Calculated properties

bare Ir(111) following oxygen adsorption, 1.3 × 10¹⁴ cm⁻² O added, in-plane supercell area: 0.76 nm2 / RPBE//r²SCAN+rVV10 (remark: r2SCAN+rVV10 missed its lab check on level shifts) / electronic work function: 5.43 eV / work function shift with respect to the unmodified surface: 0.07 eV